1. InPb2NbO6 in P4/mmm: r2SCAN meta-GGA crystal density 8.590 g/cm³, mean nearest-neighbor separation 2.157 Å, unit cell dimension a 4.098 Å, lattice parameter c 8.264 Å, average distance from the In site to its 6 nearest neighbors 2.098 Å
2. monoclinic Al<sub>2</sub>GaB<sub>2</sub>N<sub>5</sub> in Cm, +2% uniaxial strain along [001]: RPBE computed bandgap 2.94 eV
3. rhombohedral ordered Mg<sub>0.25</sub>Cd<sub>0.25</sub>Zn<sub>0.5</sub>O in R3m: DFT (PBEsol) formation energy from the elements -1.64 eV atom⁻¹
4. tetragonal MnCo<sub>2</sub>Fe<sub>3</sub> in P4/mmm: DFT (PBEsol) formation energy from the elements 0.03 eV atom⁻¹
5. monoclinic ordered Hf<sub>0.5</sub>Zr<sub>0.5</sub>SiO<sub>4</sub> in P2: LAK (remark: doubtful: it includes the strain energy of another functional's geometry) formation energy from the elements -3.16 eV atom⁻¹
6. gallium antimonide: HSE06 hybrid DFT computed direct gap E<sub>g</sub>,dir 0.671 eV [experiment: band gap 0.7 eV (ZnS type, 298 K)]
7. orthorhombic Pt<sub>2</sub>VZrSi<sub>2</sub> in Pmn2<sub>1</sub>, spins ferromagnetic: LAK computed bandgap 0.00 eV
8. tetragonal Ga<sub>2</sub>ZnIr<sub>2</sub> in I4/mmm: AM05 computed bandgap 0.00 eV
9. cotunnite HfO2 in Pnma, +2% biaxial strain in the (010) plane: DFT (PBE) static relative permittivity 35.5 [experiment: HfO2 (phase not stated): static permittivity 25 (gate dielectric)]
10. α-quartz silica in P3<sub>2</sub>21, +2% biaxial strain in the (0001) plane: PBE+D4 energy difference ΔE with respect to the unstrained lattice 2.718 meV atom⁻¹, half-trace of the in-plane stress tensor (compression negative) 1.683 GPa
11. HgAsNI2 in Amm2, at 3 GPa: HSE06@PBE computed direct gap E<sub>g</sub>,dir 1.896 eV
12. Ti2InN in P63/mmc, -1.5% uniaxial strain along [0001]: PET-OMAD-S (machine-learned potential) energy difference ΔE with respect to the unstrained lattice 1.781 meV atom⁻¹, uniaxial stress (tension positive) -2.700 GPa